Simulation summary

gaseous TaFCl4, name: tetrachlorofluorotantalum by ωB97X-D3(BJ) => Hirshfeld partial charge on tantalum 0.67 e, Hirshfeld partial charge on fluorine -0.21 e, min. signed Hirshfeld charge on one Cl atom -0.17 e, maximum Cl partial atomic charge (Hirshfeld) -0.10 e